Calculated properties

Within SevenNet-l3i5 (machine-learned potential), Ag2ZnHfTe4 (I-4) is found to have a lowest optical phonon frequency at Γ (imaginary shown as negative) of 22.05 cm⁻¹.